Compound  Symmetry  Functional  Result
3R-Lu$_{2}$CCl$_{2}$  -  r2SCAN+rVV10  density-of-states mass of the electrons 2.79 mₑ; electron mass in the lightest direction 0.34 mₑ; electrons' distance to the next band at their edge 3.52 eV; density-of-states mass of the holes 4.84 mₑ; hole mass in the lightest direction 1.62 mₑ; hole mass in the heaviest direction 40.82 mₑ
Sr2CdZn3P4  Pm  r²SCAN  density-of-states mass of the electrons 0.56 mₑ; electron mass in the lightest direction 0.15 mₑ; electron mass in the heaviest direction 3.53 mₑ; electrons' distance to the next band at their edge 0.22 eV; density-of-states mass of the holes 0.57 mₑ; hole mass in the lightest direction 0.28 mₑ